First-principles data

amorphous In-Ga-O with In:Ga = 1:2, Ga atom (bonded to 5 O; 3.47 Å from the defect) at interstitial H (charge -1; as H on metal; nearest metals In at 1.8 Å, In at 1.9 Å, Ga at 2.6 Å, Ga at 3.0 Å and Ga at 3.1 Å); r²SCAN (remark: such values missed their lab check; a learned potential made the glass; usually not the lowest form at this charge; includes a lasting rearrangement of the glass); C_Q (e²qQ/h) of ⁷¹Ga: 11.4 MHz; asymmetry parameter η of the electric field gradient tensor: 0.14
amorphous In-Ga oxide (In:Ga = 1:1), O atom (bonded to 1 In and 2 Ga; 2.73 Å from the defect) at an O vacancy (charge 0; the missing O was bonded to 3 In and 1 Ga; nearest metals In at 1.7 Å, Ga at 1.8 Å, In at 2.2 Å, In at 2.6 Å and Ga at 3.0 Å); r²SCAN (remark: not checked against measurements; a learned potential made the glass; with the core hole its sign may differ); initial-state O 1s binding energy relative to the average for oxygen in the defect-free film: 0.14 eV; initial-state contribution to the O 1s binding energy shift, referenced to the same atom with no defect present: -0.01 eV